With RPBE//r2SCAN+rVV10, we obtain for the etch step (*O)SiCl3 + HCl(g) + H2O(g) → *OH + H2O(g) + SiCl4(g) (HCl breaking the last Si-O back bond, with H2O as the proton's relay; once the site has reacted with 2 HCl) on OH-terminated amorphous SiO2 (4.1 OH nm⁻²) (cleavage of the 1.61 Å bond of the Si initially coordinated by O at 1.61 Å and Cl at 2.01, 2.03 and 2.04 Å, cell area 1.45 nm²) (remark: r2SCAN+rVV10 missed its lab check on barriers; a proton is already shared or passed in the adsorbed state; one patch of a glass that a learned potential made; one site of one small amorphous model; the surface is metastable, as it has a lower form) a reaction barrier measured from the adsorbed initial state of 1.65 eV and an overall reaction barrier, taken as the greatest climb from any state to a later one on the energy profile including desorption of 1.69 eV.
Calculations on nitrogen incorporated in place of oxygen in an amorphous oxide of In, Ga and Zn in the atomic ratio 5:1:3 (threefold O site in the pristine host, with Ga at 1.79 Å, Zn at 1.88 Å and In at 2.10 Å) with HISS (remark: a learned potential made the glass; not checked against measurements, and a related check on crystals missed; one site in one model) yield a (+/-) defect level below the bottom of the conduction band of 0.24 eV and a (+/-) defect level above the top of the valence band of 2.72 eV.
Calculations on SrTiO3 (perovskite, 8 f.u. cell, 1 Al in place of Ti, 1 F in place of O) (most stable configuration found, fully relaxed, P1 symmetry, pseudocubic a ≤ b ≤ c, clamped single-domain values at 0 K) with DFT-LDA (remark: the same calculation in r2SCAN+rVV10 missed its lab check; the cell is polar, so this may be a frozen ferroelectric's response; omits the quantum motion that keeps real SrTiO3 non-polar) yield a secant permittivity along a between ±1 MV/cm of 114, a ΔPa at E = 1 MV/cm (stiffer polarity) of 9.64 μC cm⁻², an energy storage density (ESD) at 1 MV/cm in the stiffer of the ±a directions of 4.29 J/cm³, an a-axis polarisation induced by a field of 1 MV/cm in the more polarisable sense of 10.44 μC cm⁻² and a volumetric energy density on charging to 1 MV cm⁻¹ in the dielectrically softer sense along a of 4.64 J/cm³.
With RPBE//r2SCAN+rVV10, we obtain for the reaction Ta(NMe2)5 → Ta(NMe2)4* + NMe2* (dissociative adsorption) on bare amorphous InGaZnO4 (1.16 nm² cell) (remark: not checked against measurements; one patch of a glass that a learned potential made; other bonds change too) a reaction energy ΔE, separated reactants → product of -0.74 eV.
Calculations on H2 adsorbed on Ru(0001), with a quarter layer of O in hcp hollows (2×2) (1.01 nm² cell) with r2SCAN+rVV10 yield an adsorption-induced change in cell dipole moment, positive with the positive end outward of 0.09 e Å, an adsorption-induced change in work function, ΔW of -0.16 eV, a zero-point energy correction to the adsorption energy of 0.11 eV and a harmonic ΔS of adsorption at 250 °C and 1 bar of -111 J/(mol K).
With transition-state theory on optB88-vdW//r2SCAN+rVV10, we obtain for the reaction [S]* + Mo(NMe2)4 → NMe2* + [S]Mo(NMe2)3* (Mo(NMe2)4 = tetrakis(dimethylamido)molybdenum) at a full inhibitor layer of butanethiol (bound by BuSH → C4H9* + S* + ½ H2; 2.7 per nm²), less one molecule per cell, on W (110), bare (in-plane cell area 1.48 nm², pressure of the gas 10 Pa) (remark: not checked against measurements; from a constrained structure, not a true saddle; its electronic state is in doubt; the top may be a constrained point on the way into the layer; with estimated vibrations) a log10 of the first-order rate constant for reaction of the adsorbed species, in s⁻¹, at 250 °C of -1.2.
Calculations on an ordered monolayer of the phosphonic acid C12H11O3P (R-PO(OH)2 → RPO3H* + ½ H2, R = biphenyl-4-yl) on bare (100)-oriented copper surface (2-molecule cell, 5.26 molecules/nm²) with optB88-vdW on rev-vdW-DF2 geometries (remark: not checked against measurements; noisy by about 0.05 eV) yield a surface work function prior to functionalisation of 4.84 eV.
With ωB97M-V//r2SCAN+rVV10 with a CCSD(T) cluster correction, we obtain for the reaction H* + H* → H2(g) (recombinative desorption) at the two atoms of one dimer (Si-H and Ge-H) on otherwise Cl-covered Si(001)-2×1 (2.36 nm² cell) (remark: not checked against measurements; other bonds change too; the surface rearranged as it relaxed) a reaction energy to the separated products of 1.95 eV, a reaction energy, final state = products on the surface before desorption of 1.85 eV and a desorption energy E_des (gaseous product) of 0.10 eV.
Calculations on the gas-phase fragmentation of TaOCl3⁺ to Cl⁺ and neutral TaOCl2 with ωB97M-V//ωB97X-D3(BJ) (remark: not checked against measurements) yield a dissociation energy at 0 K of 6.46 eV.
With r2SCAN+rVV10, we obtain for a surface Hf atom (bonded to 6 O, and to 2 F of the adsorbate; 2.0 Å below the adsorbate-free surface's top heavy atom) beside the adsorbed product of the step O-MoF5* + H2O → O-MoF4(OH)* + HF (earlier: MoF6 binds at O-H and loses F as HF) on hydroxylated monoclinic HfO2(-111), with 2.3 terminal OH and 2.3 bridging OH per nm² (coverage 0.76 per nm²) (remark: the product may have lower forms) a shortest Hf-O bond distance of 2.01 Å, a d_max(Hf–O) of 2.28 Å, a closest Hf–F contact distance to the adsorbate of 2.14 Å and a longest surface–adsorbate Hf–F bond of 2.40 Å.
Calculations on vacancy-mediated Ga diffusion on the Mg sublattice in MgO (path: the lowest for long-range travel, charge -1) with DFT (r2SCAN) (remark: not checked against measurements) yield a diffusion barrier of 2.08 eV.
Calculations on an O atom (bonded to 3 Ga at 1.86 to 1.92 Å) (the 3rd highest in coupling of 3 such) in amorphous Ga-Zn oxide (Ga:Zn = 5:1) (defect-free, quenched sample 2) with DFT (r2SCAN) (remark: such values missed their lab check; a learned potential made the glass) yield a C_Q(¹⁷O) of 5.02 MHz and a quadrupolar asymmetry parameter ηQ of 0.65.